r2SCAN (VASP, on a learned potential's structure) run on elementary aluminum jump along O–Si⁴⁺–O in the amorphous SiO2 network (model A, around site 76, intertetrahedral Si–O–Si angles 137° and 158°) finished: E_final − E_initial for the jump = 1.45 eV, migration energy = 1.45 eV
PET-MAD (a learned potential) run on P hopping along Si²⁺-CH2(for O)-Si⁴⁺ at a Si(001)/SiO2 interface, model A (across 21: Si-O-Si 148°) finished: E_final − E_initial for the jump = 0.163 eV, migration energy = 1.62 eV
HSE06 hybrid DFT run on O hopping along Ge(for Si⁴⁺)-CH2(for O)-Si⁴⁺ in amorphous SiO2, model G (across 21: Si-O-Si 130°) finished: E_final − E_initial for the jump = -0.991 eV, migration energy = 2.49 eV
HSE06 hybrid DFT run on S migration along the Si⁰-Si²⁺-O path at the Si(001)/SiO2 interface under -1.5% strain (model B, entry 55, Si-Si bond length 2.36 Å, Si-O-Si bond angle 153°) finished: E_final − E_initial for the jump = 2.19 eV, migration energy = 3.25 eV
PET-MAD (a learned potential) run on elementary silicon diffusion step via Si(4+)-O-Si(4+) in amorphous SiO2 structure B with +12.0% applied strain (crossing 46, 160° Si-O-Si angle) finished: E_final − E_initial for the jump = -0.185 eV, migration energy = 1.65 eV
PET-MAD (a learned potential) run on sulfur migration along the Al-O-Si⁴⁺ bridge with aluminum in place of one Si⁴⁺ in model B of amorphous SiO2 (across 2: Si-O-Si angle of 117°) finished: E_final − E_initial for the jump = 0.0853 eV, migration energy = 0.428 eV
PET-MAD (a learned potential) run on Si hopping along Si⁰-Sn(for Si³⁺)-O at a Si(110)/SiO2 interface, model D (entry 7: Si-Si 2.23 Å, Si-O-Si 127°) finished: E_final − E_initial for the jump = 1.47 eV, migration energy = 2.17 eV
PET-MAD (a learned potential) run on Si⁰–Si²⁺–O diffusion pathway for arsenic at the interface between (110) silicon and SiO2 (model A, entry 40: Si–Si = 2.33 Å, Si–O–Si = 145°) subjected to -5.0% strain finished: E_final − E_initial for the jump = -0.925 eV, migration energy = 0.477 eV
PET-MAD (a learned potential) run on Be migration along the Si⁰–Si²⁺–O path at the Si(001)/SiO2 interface (model A, entry 30, Si–Si distance 2.39 Å, Si–O–Si angle 141°) finished: E_final − E_initial for the jump = -0.611 eV, migration energy = 0.363 eV
PET-MAD (a learned potential) run on H migration along O–Sc–O (Sc substituting for Si⁴⁺) in amorphous SiO2 under +5.0% strain (model A, site 12, Si–O–Si angles 123° and 154°) finished: E_final − E_initial for the jump = 0.623 eV, migration energy = 0.794 eV
PET-MAD (a learned potential) run on Li diffusion step along Si(0)–Si(II)–O at the model A (001) Si–SiO2 interface strained by +6.0% (entry 20, 2.36 Å Si–Si bond, 139° Si–O–Si angle, total charge +1) finished: E_final − E_initial for the jump = -0.757 eV, migration energy = 0.123 eV
PET-MAD (a learned potential) run on migration of carbon from the CH2-substituted O site past Si⁴⁺ to O at the interface of Si(110) with SiO2 (model D, Si–O–Si angles of 158° and 128° around site 32) finished: E_final − E_initial for the jump = 4.51 eV, migration energy = 5.49 eV
HSE06 (CP2K, on a learned potential's structure) run on B migration along the Si⁰–Si³⁺–S path (S substituting for O) at the Si(110)/SiO2 interface (model E, entry 1, Si–Si bond length 2.34 Å, Si–O–Si bond angle 115°) under -3.0% strain in the +1 charge state finished: E_final − E_initial for the jump = -0.208 eV, migration energy = 0.7 eV
PET-MAD (a learned potential) run on O–Si(IV)–O jump of nitrogen around site 141 in model B of amorphous SiO2 (∠Si–O–Si = 164° and 145°) finished: E_final − E_initial for the jump = -0.620 eV, migration energy = 1.70 eV
PET-MAD (a learned potential) run on B hopping along Si⁰-Si²⁺-O at a Si(110)/SiO2 interface, model E (entry 21: Si-Si 2.37 Å, Si-O-Si 134°) with charge +1 finished: E_final − E_initial for the jump = 0.984 eV, migration energy = 1.92 eV
PET-MAD (a learned potential) run on interfacial O hopping in -1.5%-strained Si(111)/SiO2 (model E, charge state +1, path Si⁰-Si¹⁺-O, entry 21: r(Si-Si) = 2.38 Å, θ(Si-O-Si) = 127°) finished: E_final − E_initial for the jump = 5.27 eV, migration energy = 5.27 eV